Compound & Symmetry & System & Method & Remark & Result \\
\hline
Rb$_5$HBr$_3$F & Cm, No. 8 & - & DFT (PBEsol) & without LO-TO splitting & top optical phonon 530 cm⁻¹ \\
MgY2F8 & C2/m & +3% uniaxial strain along [010] & HSE06+BSE & - & binding energy of the lowest direct exciton 2.293 eV; energy of the lowest bright exciton 7.533 eV; refractive index at 589 nm with excitons 1.583 \\
BaLa$_2$Ag$_3$ intermetallic & P4/mmm, No. 123 & - & PET-OMat-S (machine-learned potential) & - & shear modulus (Hill average) 15.08 GPa; Young's modulus (Hill average) 39.70 GPa; elastic constant C11 57.29 GPa; elastic constant C12 23.81 GPa; elastic constant C13 26.96 GPa; elastic constant C33 54.91 GPa \\
potassium aurate (KAuO$_2$) & C2/m, No. 12 & - & SevenNet-l3i5+D3(BJ) (machine-learned potential) & - & bulk modulus 50 GPa \\
AlCu$_3$ intermetallic & P4/mmm, No. 123 & - & TM & - & volume 11.9 Å³ per atom \\
Sb3Se2 & R-3m & -3.6% biaxial strain in the (0001) plane & GAM & doubtful: it relaxed to a cell whose proportions differ from the given one's by over 8% & volume 32.6 Å³ per atom \\
Nb$_3$Pd intermetallic & Cmmm, No. 65 & - & WC & doubtful & density of states within about 0.2 eV of the Fermi level 0.871 states/eV per atom \\
scandium gallium oxide Sc$_6$Ga$_2$O & Fm-3m, No. 225 & at the lattice parameters of Sc$_6$Al$_2$O & r2SCAN meta-GGA & - & resistivity at 300 K 82.5 μΩ cm \\
Pt$_3$TeS$_5$ & Cm, No. 8 & - & SCAN+rVV10 & - & volume 19.9 Å³ per atom \\
gallium aluminum antimonide Ga$_5$AlSb$_6$ & P3m1, No. 156 & - & DD-r2SCANH & - & calculated band gap 0.76 eV \\
Hf$_4$RuCo intermetallic & I422, No. 97 & - & DFT (PBEsol) & - & volume 18.3 Å³ per atom \\
yttrium copper silicide YCuSi & P4/nmm, No. 129 & - & PET-OMat-S (machine-learned potential) & without LO-TO splitting & top optical phonon 293 cm⁻¹ \\
P8Se3S & Cm & - & r2SCAN+D3(BJ) & - & volume 20.7 Å³ per atom \\
Tl2LiYI6 & Fm-3m & - & N12 & doubtful & hole mass (harmonic mean over directions) 0.934 m_e \\
Hg$_5$MnSe$_2$Te$_4$ & P3m1, No. 156 & - & DFT (PBEsol) & not the ground state & energy of formation -0.11 eV per atom \\
I$_8$Br$_3$Cl & P1, No. 1 & - & r2SCAN+D3(BJ) & - & energy of formation -0.37 eV per atom \\